{"formula": "Cd₂Hg₂Te₃S", "sg": "P1", "case": "-2% uniaxial strain along [001]", "xc": "HSE03", "computed Eg^dir [eV]": 0.544}
{"formula": "SnSiN₂", "sg": "Ima2", "case": "at 10 GPa", "xc": "GW (G0W0 from r2SCAN)", "computed Eg^dir [eV]": 1.862}
{"formula": "SrInGaO₄", "sg": "Imma", "xc": "GW (G0W0 from HSE06)", "computed Eg^dir [eV]": 3.917}
{"formula": "C₈H₂Cl₄O₄", "sg": "C2/m", "case": "at 4.5 GPa", "xc": "DD-RSH-CAM", "computed Eg^dir [eV]": 5.612}